First-principles data

## elementary step PFO* + * → PO* + F* on Rh(100)
RPBE//rev-vdW-DF2 results
barrier height from the adsorbed reactant to the transition state: 0.94 eV

## the reaction Ru(CH3NC(CH3)NCH2)(Me-amd)* → Ru(Me-amd)* + CH3NC(CH3)NCH2* on Ru(10-15), Me-amd: N,N'-dimethylacetamidinate
optB88-vdW//rev-vdW-DF2 results
remark: the same calculation in rev-vdW-DF2 missed its lab check
barrier height from the adsorbed reactant to the transition state: 0.19 eV

## splitting of chemisorbed CH3CH(CH2)NH2 into adsorbed CH2CH(CH2)NH2 and a hydrogen adatom on Al-terminated NiAl(100)
r2SCAN+rVV10//rev-vdW-DF2 results
remark: the same calculation in rev-vdW-DF2 missed its lab check
barrier height from the adsorbed reactant to the transition state: 1.46 eV

## elementary step COH* + * → CO* + H* on Ir(100)
r2SCAN+rVV10//rev-vdW-DF2 results
remark: the same calculation in rev-vdW-DF2 missed its lab check
barrier height from the adsorbed reactant to the transition state: 0.91 eV

## the reaction Co(NO)* → Co* + NO* on Co/Si-terminated CoSi2(110)
RPBE//rev-vdW-DF2 results
barrier height from the adsorbed reactant to the transition state: 0.16 eV

## the reaction HCOOH* → HCOO* + H* on Mo(110) precovered with 1.1 PhMe per nm², 1.75 nm² cell
optB88-vdW//rev-vdW-DF2 results
remark: the same calculation in rev-vdW-DF2 missed its lab check on clean surfaces' barriers
barrier height from the adsorbed reactant to the transition state: 0.61 eV
Ea,rev (from separately adsorbed products): 1.79 eV

## reaction Al(N(CH3)2)I2* → AlI2* + N(CH3)2* on Al/Cu-terminated θ-CuAl2(101)
optB88-vdW//rev-vdW-DF2 results
remark: the same calculation in rev-vdW-DF2 missed its lab check
barrier height from the adsorbed reactant to the transition state: 0.62 eV
ETS relative to the gas-phase reactant: -1.76 eV

## reaction Ni(Cp)* → Ni* + (Cp)* on Al-terminated Ni2Al3(10-11)
RPBE//rev-vdW-DF2 results
remark: a much lower path may exist
barrier height from the adsorbed reactant to the transition state: 1.75 eV

## formation of C5H5* and SiCl3* from cyclo[CH(SiCl3)CHCHCHCH]* on silicon-terminated HfSi(210) (axis convention b < c < a)
optB88-vdW//rev-vdW-DF2 results
remark: the same calculation in rev-vdW-DF2 missed its lab check
barrier height from the adsorbed reactant to the transition state: 0.47 eV
ETS relative to the gas-phase reactant: -0.79 eV